Simulation summary

4H-SiC, pair made of O at the C position and S at the C position, 4H polytype, +2 charge state, C site with 4 Si neighbors at 1.89 Å
functional: r2SCAN
remark: such values missed their lab check; the frozen core may make Si's shifts 10 to 20% too large
Si 2p XPS binding energy shift from the pristine host (initial-state approximation, one atom 1.7 Å away from the defect center): 1.47 eV
initial-state Si 2p core-level binding energy shift relative to the pristine crystal, averaged over 2 atoms at 2.5 Å from the defect center (lower value of 2 inequivalent site types at that distance): 1.27 eV
Si 2p BE(defective) − BE(pristine), initial state only, 2-atom mean for the higher-valued of 2 kinds of site at 2.5 Å from the defect centre: 1.50 eV
silicon 2p initial-state core-level shift (CLS) in binding energy with respect to the pristine crystal, for the one atom with the lower value among 2 inequivalent types 3.5 Å from the center of the defect: 0.37 eV
initial-state Si 2p core-level binding energy shift relative to the pristine crystal for an atom 3.5 Å from the defect center (higher value of 2 inequivalent site types at that distance): 1.21 eV